Computed values

When an O atom (bonded to 2 Ga and 1 Zn; 3.80 Å from the defect) at interstitial H (charge +1; as a hydroxyl; nearest metals Ga at 2.4 Å, In at 2.7 Å, Ga at 2.8 Å, Zn at 2.9 Å and Ga at 2.9 Å) in amorphous InGaZnO4 with a low mass density of 5.53 g cm⁻³ is calculated with r2SCAN meta-GGA (remark: not checked against measurements; a learned potential made the glass; without the cell's charged background, about 0.2 eV higher per unit of positive charge; with the core hole its sign may differ), the ΔE_B(O 1s, initial state) with respect to the pristine-film O average is -0.34 eV and the initial-state O 1s core-level shift (CLS) from the same atom's binding energy in the pristine structure is 0.05 eV.